Simulation summary

HSE06 run on hexagonal Ti6CuGa2(10-10) surface (space group P-62m), 6.3 Å slab (remark: doubtful: it includes the strain energy of another functional's geometry) finished: surface formation energy = 2.22 J/m²
HSE06 run on orthorhombic Ti5Sb(010) surface (space group Cmmm), 13.0 Å slab (remark: doubtful: it includes the strain energy of another functional's geometry) finished: surface formation energy = 2.33 J/m²
vdW-DF3-opt1 run on fluorite-type PtSn2(110) surface (space group Fm-3m), 6.8 Å slab (remark: doubtful: it includes the strain energy of another functional's geometry) finished: surface formation energy = 0.82 J/m²
PBEsol run on TiMoN2 (space group P-3m1), (10-10) surface, 9.8 Å film finished: surface formation energy = 2.24 J/m²
r2SCAN run on GaSb (space group I-4m2), (100) surface, 10.9 Å film finished: surface formation energy = 0.32 J/m²
r2SCAN run on tetragonal PuCu2Si2(100) surface (space group I4/mmm), 3.9 Å slab (remark: not the ground state) finished: surface formation energy = 1.64 J/m²
rev-vdW-DF2 run on trigonal TaAlSi(0001) surface (space group P3_212), 6.7 Å slab (remark: doubtful: it includes the strain energy of another functional's geometry) finished: surface formation energy = 2.25 J/m²
HSE06 run on rhombohedral CsBiSTe(11-20) surface (space group R3m), 6.5 Å slab finished: surface formation energy = 0.22 J/m²
PET-MAD-S 1.6+D3(BJ) (machine-learned potential) run on trigonal B4P3As(11-20) surface (space group P3m1), 4.8 Å slab finished: surface formation energy = 1.92 J/m²
HSE06 run on tetragonal Zr3Ag5(110) surface (space group P4/mmm), 7.1 Å slab (remark: doubtful: it includes the strain energy of another functional's geometry) finished: surface formation energy = 1.27 J/m²
PET-MAD-S 1.6 (machine-learned potential) run on rhombohedral ZnNbF6(11-20) surface (space group R-3), 10.5 Å slab finished: surface formation energy = 0.67 J/m²
MACE-MPA-0 (machine-learned potential) run on tetragonal BaAl2Te4(101) surface (space group P4/nbm), 13.1 Å slab finished: surface formation energy = 0.39 J/m²
mBEEF run on orthorhombic In3B2PAs4(100) surface (space group Imm2), 5.7 Å slab (remark: doubtful: it includes the strain energy of another functional's geometry) finished: surface formation energy = 0.49 J/m²
vdW-DF3-opt1 run on Sr2Ag (space group Pnma), (100) surface, 8.8 Å film (remark: doubtful: it includes the strain energy of another functional's geometry) finished: surface formation energy = 0.52 J/m²
PBEsol run on tetragonal Nb8W(110) surface (space group I4/mmm), 6.9 Å slab finished: surface formation energy = 2.37 J/m²
HSE06 run on Fe2Ir (space group C2/m), (100) surface, 4.2 Å film (remark: doubtful: it includes the strain energy of another functional's geometry) finished: surface formation energy = 2.60 J/m²